First-principles data

Compound	Functional	Remark	Result
Cu adatom on freestanding perfect graphene, biaxially stretched by 2%	HSE06+rVV10 on r2SCAN+rVV10 geometries	not checked against measurements	barrier to pass through the sheet from where it lands 8.96 eV
one strontium atom on an unsupported, defect-free monolayer of 1H-WS2	RPBE on r2SCAN+rVV10 geometries	not checked against measurements; assumes that the spin changes freely	barrier to pass through the sheet from where it lands 7.47 eV
one Cr atom on a perfect, vacancy-free 1T-PtS2 ML sheet (freestanding)	r2SCAN+rVV10	not checked against measurements; a trap on the path costs more to leave; assumes that the spin changes freely	barrier to pass through the sheet from where it lands 1.58 eV
one Ir atom on free-standing pristine monolayer 1H-WS2	rev-vdW-DF2 on r2SCAN+rVV10 geometries	not checked against measurements	barrier to pass through the sheet from where it lands 3.78 eV
one platinum atom on an unsupported, defect-free monolayer of 1H-TaS2	rev-vdW-DF2	not checked against measurements	barrier to pass through the sheet from where it lands 2.31 eV; barrier to pass through the sheet from its deepest site 2.44 eV
one copper atom on an unsupported, defect-free monolayer of 1H-MoS2	RPBE on r2SCAN+rVV10 geometries	not checked against measurements	barrier to pass through the sheet from where it lands 4.48 eV
V adatom on free-standing graphene with a divacancy	HSE06+rVV10 on r2SCAN+rVV10 geometries	not checked against measurements; leaving the opening costs more	barrier to pass through the sheet from where it lands 0.71 eV
one In atom on free-standing monolayer 1H-MoS2 with a 21.8° tilt boundary of pentagons and heptagons, with Mo-Mo bonds	rev-vdW-DF2 on r2SCAN+rVV10 geometries	not checked against measurements	barrier to pass through the sheet from where it lands 3.24 eV
one Ag atom on a perfect, vacancy-free 1T-PtS2 ML sheet (freestanding)	rev-vdW-DF2 on r2SCAN+rVV10 geometries	not checked against measurements; the highest hop lies on one face, not in the crossing	barrier to pass through the sheet from where it lands 2.91 eV
single Sn atom on free-standing monolayer 1H-MoSe2 with a V_MoSe3 vacancy complex (one Mo and three neighbouring Se, cut from the upper face)	RPBE on r2SCAN+rVV10 geometries	not checked against measurements; the top is a crossing of two electronic states; assumes that the spin changes freely; leaving the opening costs more	barrier to pass through the sheet from where it lands (from above) 0.34 eV; barrier to pass through the sheet from where it lands (from below) 0.41 eV
one Sr atom on free-standing graphene with a Stone-Wales defect	RPBE on r2SCAN+rVV10 geometries	not checked against measurements	barrier to pass through the sheet from where it lands 9.91 eV
single Au atom on free-standing monolayer 1H-MoS2 with a V_MoS3 vacancy complex (one Mo and three neighbouring S, cut from the upper face)	RPBE on r2SCAN+rVV10 geometries	not checked against measurements; a trap on the path costs more to leave; from below, a trap on the path costs more to leave; leaving the opening costs more	barrier to pass through the sheet from where it lands (from above) 0.36 eV; barrier to pass through the sheet from where it lands (from below) 0.25 eV
one bismuth atom on an unsupported, defect-free monolayer of 1H-MoS2	RPBE on r2SCAN+rVV10 geometries	not checked against measurements; assumes that the spin changes freely	barrier to pass through the sheet from where it lands 7.87 eV
one Y atom on free-standing graphene with a four-atom hole (one C and its three neighbours)	RPBE on r2SCAN+rVV10 geometries	not checked against measurements; a trap on the path costs more to leave; leaving the opening costs more	barrier to pass through the sheet from where it lands 0.22 eV
single Rh atom on freestanding 1T-PtSe2 monolayer with two Se vacancies at nearest sites on opposite faces	rev-vdW-DF2 on r2SCAN+rVV10 geometries	not checked against measurements; leaving the opening costs more	barrier to pass through the sheet from where it lands 1.30 eV
one Sb atom on free-standing graphene with a Stone-Wales defect	RPBE on r2SCAN+rVV10 geometries	not checked against measurements	barrier to pass through the sheet from where it lands 6.40 eV